DFT results

At the r2SCAN with HSE06 band edges level, a Ba substitutional on K in beta-potassium carbonate in C2/c, monoclinic (Wyckoff position 4e (0, 0.33, 0.25), at the chemical potential limit most favorable to the defect) (remark: further charges may be stable) shows a formation energy with Fermi level in mid gap of -0.18 eV. At the r2SCAN+rVV10 with HSE06 band edges level, a vacancy on the S sublattice in Ba$_{5}$Se$_{4}$S in Immm, orthorhombic (optimal growth conditions for forming the defect) (remark: further charges may be stable) shows a formation energy with Fermi level in mid gap of -1.22 eV.